Calculated properties

At the PBEsol with a finer k-mesh on r²SCAN+rVV10 geometries level, a short-circuited RuAl(110)/Hf₀.₅Zr₀.₅O₂(001)/RuAl(110) capacitor with a ferroelectric Pca2_1 film (8 cation planes thick, ordered alloy, CsCl-type RuAl strained to fit the film, abrupt single-domain model, polarization counted from cubic fluorite, with 1/2 N added for each outermost cation at its top interface, polarized toward the top interface) (remark: the same calculation in HSE06 missed its lab check) shows an electron barrier (interface that the polarization points away from) of 1.37 eV, an electron barrier (interface that the polarization points toward) of 1.19 eV, a hole barrier (interface that the polarization points away from) of 2.68 eV and a hole barrier (interface that the polarization points toward) of 2.86 eV. According to LAK on r²SCAN geometries, an In atom (bonded to 5 O; 3.45 Å from the defect) at interstitial H (charge -1; as H on metal; nearest metals Ga at 1.6 Å, Zn at 1.8 Å, In at 2.5 Å, Zn at 2.7 Å and Ga at 3.1 Å) in amorphous phase of In-Ga-Zn-O with 4:1:1 cation stoichiometry (remark: such values missed their lab check, which had only other elements; a learned potential made the glass; usually not the lowest form at this charge; includes a lasting rearrangement of the glass; the sign means little, as η is near 1) has a quadrupole coupling C_Q of ¹¹⁵In of 182 MHz. At the r²SCAN with semicore states level, an O atom (bonded to 2 Ga and 1 Zn at 1.81 to 1.99 Å) (the lower in coupling of 2 such) in non-crystalline Ga-Zn oxide of metal composition Ga:Zn = 2:1 (defect-free, quenched sample 6) (remark: such values missed their lab check; a learned potential made the glass; the sign means little, as η is near 1) shows a quadrupole coupling C_Q of ¹⁷O of -2.51 MHz. At the DFT (r2SCAN) level, an O atom (bonded to 4 In; 3.96 Å from the defect) at an O vacancy holding two H (charge +2; as one H on metal and a hydroxyl; the missing O was bonded to 3 In; nearest metals In at 2.2 Å, In at 2.3 Å, In at 2.4 Å, In at 3.2 Å and In at 3.2 Å) in amorphous-phase In₂O₃ (remark: not checked against measurements; a learned potential made the glass; without the cell's charged background, about 0.2 eV higher per unit of positive charge; with the core hole its sign may differ) shows an initial-state O 1s binding-energy shift (relative to its element's mean in the defect-free film) of 0.29 eV and an initial-state O 1s binding-energy shift (relative to the same atom without the defect) of 0.11 eV. According to DFT (r2SCAN), an O atom (bonded to 1 In and 2 Ga; to 2 In and 2 Ga without the defect; 3.60 Å from the defect) at interstitial H (charge -1; as H on metal; nearest metals In at 1.8 Å, Ga at 1.9 Å, In at 2.5 Å, Zn at 2.6 Å and In at 3.2 Å) in amorphous phase of In-Ga-Zn-O with 2:3:1 cation stoichiometry (remark: not checked against measurements; a learned potential made the glass; usually not the lowest form at this charge; without the cell's charged background, about 0.2 eV higher per unit of positive charge; with the core hole its sign may differ) has an initial-state O 1s binding-energy shift (relative to its element's mean in the defect-free film) of -0.45 eV and an initial-state O 1s binding-energy shift (relative to the same atom without the defect) of 0.13 eV. According to ωB97X-D3(BJ), the transition state of the gas-phase oxidative addition Rh(Me-amd)(CO) + CH4 → RhH(Me-amd)(CH3)(CO) (singlet path; Me-amd: N,N'-dimethylacetamidinate) has a C-H distance (breaking bond) of 1.66 Å, a C-H Mayer bond order (breaking bond) of 0.26, a Rh-C distance (forming bond) of 2.09 Å, a Rh-C Mayer bond order (forming bond) of 0.80, a Rh-H distance (forming bond) of 1.53 Å and a Rh-H Mayer bond order (forming bond) of 0.76. At the LAK with a full core hole on r²SCAN geometries level, the mean spectrum of 56 random O atoms in amorphous In-Zn oxide (In:Zn = 1:3) (defect-free, 1 eV broadening, energy scale calibrated to ZnO's measured peak) (remark: not checked against measurements; a learned potential made the glass) shows a peak cross-section of the O K-edge absorption (the only peak) of 0.92 Mb. At the G0W0@ωB97X-D3(BJ)//ωB97X-D3(BJ) level, gaseous BCl(OMe) (name: chloro(methoxo)boron) (remark: not checked against measurements) shows a binding energy of occupied level 13 (counted from the highest, with levels of like energy grouped) of 23.7 eV, a binding energy of occupied level 14 (counted from the highest, with levels of like energy grouped) of 25.7 eV and a binding energy of occupied level 15 (counted from the highest, with levels of like energy grouped) of 32.7 eV. At the DFT (r2SCAN) level, NbC (columbium carbide) (space group #225) (in tension along [111], other stresses relaxed) (remark: not checked against measurements; in r2SCAN an instability sets in before the peak) shows an engineering tensile strain at the peak stress of 32.5 %. According to ωB97M-V/SMD//B3LYP-D4, the wet-etch step in which aqueous HF₂⁻ breaks the Al-N bond of the AlN cluster model AlF₂(H₂O)-NHAl(OH)₂(H₂O) (3 further explicit waters, etchant at 1 mol/L, a path on which the metal first binds the new group) (remark: this method missed its lab check; includes the metal's uptake of water; the metal may hold too few waters; forms with a further bridge, which can be much lower, were left out) has an electronic energy of the product complex relative to the separated reactants of -185.6 kJ/mol. According to (RPA+rSE)@PBEsol//r²SCAN+rVV10, the reaction HBr(g) → HBr(surface, split or whole) on initially bare monoclinic ZrO2(-111), after adsorbing 10.5 HBr per nm² (1.33 nm² cell) (remark: not checked against measurements; a rebuilt layer, which a real surface needn't reach; rSE may overbind here) has a mean reaction energy (from zero up to this coverage) of -0.89 eV. At the DFT (r2SCAN) level, the platinum interstitial (Ptᵢ) in N6 Ta5 (space group #193) (remark: not checked against measurements; the ideal crystal is unstable in this method) shows a solution energy (against bulk Pt) of 5.34 eV. According to r²SCAN on HSE06 geometries, Mg on Al's site next to Ti on Al's site in wurtzite AlN (space group P63mc) (charge +1, spin 1/2, about Cs symmetry, nucleus: Mg with 4 N at 1.98 to 2.21 Å, part of the defect, 2.21 Å from the atom with the most spin) (remark: the isotropic part lacks core polarization) has an isotropic ²⁵Mg hyperfine coupling a of 6.87 MHz and an axial ²⁵Mg hyperfine coupling b (A∥ = a + 2b) of -1.80 MHz. According to ωB97M-V/C-PCM//B3LYP-D4, the aqueous cleavage of the Si-Si bond of SiH2-Si on an edge of a ten-atom cage cut from silicon and capped with H, as on a (100) face (a cluster model of silicon) by acid hydrolysis with H3O⁺ (3 further explicit waters, etchant at 1 mol/L, direct path with no adduct) (remark: this method missed its lab check; probably too high, as the hydronium must stay beside the bond) has a Gibbs energy of the reactant complex relative to the separated reactants (25 °C) of 42.3 kJ/mol, a Gibbs energy of the transition state relative to the separated reactants (Si-O forms, Si-Si breaks and 2 H transfers, 25 °C) of 190.2 kJ/mol and a Gibbs energy of the product complex relative to the separated reactants (25 °C) of 11.1 kJ/mol. At the rev-vdW-DF2 with HSE06 band edges level, interstitial Au in trigonal Te (space group P3121) (with the pure elements as reservoirs) (remark: an unsure finite-size correction; a lower state may be missing; not checked against measurements) shows a formation energy with Fermi level in mid gap of 0.96 eV and a most stable charge with Fermi level in mid gap of 1 e. At the r²SCAN with half a core hole level, an O atom (neighbours In at 2.17 Å (which has 5 O), In at 2.20 Å (5 O), In at 2.29 Å (5 O), In at 2.45 Å (5 O); 2.4 Å from the defect) at an O vacancy (charge +2; the missing O was bonded to 3 In; nearest metals In at 2.5 Å, In at 2.6 Å, In at 2.6 Å, In at 3.4 Å and In at 3.4 Å) in non-crystalline In-Zn oxide of metal composition In:Zn = 5:1 (1 eV broadening, energy scale calibrated to ZnO's measured peak) (remark: not checked against measurements; a learned potential made the glass) shows a peak cross-section of the O K-edge absorption (1st of 3 peaks) of 1.53 Mb, a peak cross-section of the O K-edge absorption (2nd of 3 peaks) of 0.81 Mb and a peak cross-section of the O K-edge absorption (3rd of 3 peaks) of 0.43 Mb.